AM05 predicts that V3Ge2Sn (Imm2) (remark: doubtful: it relaxed to a cell whose proportions differ from the given one's by over 8%) has a density of states N(E) averaged over approximately EF ± 0.2 eV of 1.050 states/eV per atom, an electron spin polarization in an energy window around EF of 7.81 % and a largest atomic spin magnetic moment of 0.866 μ_B.
PBEsol predicts that PbBiO2F (P2_1/m) (uniaxial strain ∥ [001]: +0.75%) has a computed Eg of 2.17 eV.
vdW-DF gives Bi4SSe5 (C2/m) (remark: doubtful: the gap is so narrow that the bands may be inverted) a direction-averaged hole mass mh (harmonic mean) of 0.657 m₀.
PET-OMat-S (machine-learned potential) gives NaAlSe2 (R3m) an isotropic shear modulus μ (Hill approximation) of 22.40 GPa, a VRH-averaged elastic modulus E of 57.73 GPa, an elastic stiffness constant C11 of 96.36 GPa, an elastic stiffness constant C12 of 37.44 GPa, an elastic stiffness constant C13 of 18.08 GPa and an elastic stiffness constant C33 of 77.24 GPa.
LDA gives TiW4 (R-3m) (at the lattice parameters of TiTa4) a density of states N(E) averaged over approximately EF ± 0.2 eV of 0.518 states/eV per atom.
PBEsol gives Mg2La2Sb2N (I4/mmm) a minimum optical phonon frequency ω_min at the Γ point (imaginary modes negative) of 71.05 cm^-1, a phonon-limited basal-plane resistivity at room temperature of 19.64 μΩ cm, a phonon-induced electrical resistivity in the c direction at room temperature of 47.61 μΩ cm, an EPC constant λ of 0.221 and a mean free path of electrons at room temperature of 10.26 nm.
LDA predicts that SrZn2O3 (Immm) has a cell volume per atom of 11.8 Å^3/atom.
PBEsol predicts that Al4P3As (R3m) ((0001) in-plane biaxial strain of -1.5%) (remark: without LO-TO splitting) has a highest Γ-point phonon frequency of 462 cm^-1.